DFT results

r²SCAN predicts that L12 NbRh₃ has a resistivity rise at 300 K of 0.37 % per K, a resistivity at 77 K of 1.1 μΩ cm, a resistivity of 8nm wire along best of three axes at 300 K of 20 μΩ cm, a current weighted mean free path at 300 K of 13 nm, a Drude lifetime at 300 K of 17 fs and an electronic thermal conductivity by Wiedemann Franz at 300 K of 86 W/(m K).
r²SCAN gives hexagonal PrCuIn [#189] a resistivity rise at 300 K of 0.34 % per K, a resistivity at 77 K of 14 μΩ cm, a resistivity of 8nm wire along best of three axes at 300 K of 53 μΩ cm, a current weighted mean free path at 300 K of 4.0 nm, a Drude lifetime at 300 K of 8.8 fs and an electronic thermal conductivity by Wiedemann Franz at 300 K of 11 W/(m K).